Computed values

Crystal, Symmetry, Case, Theory, Onset energy of strong light absorption (abs. coeff. 10/μm) [eV], Power reflection coefficient at 589 nm [%], Index of refraction n for 589 nm light, Optical constant k at λ = 589 nm, Index of refraction n for 193 nm light, Optical constant k at λ = 193 nm
CaMgGe, No. 189, "uniaxial ε_[0001] = +2.4%, ε_⊥ = 0", SOGGA11, 1.472, 57.94, 4.554, 3.531, 0.817, 1.694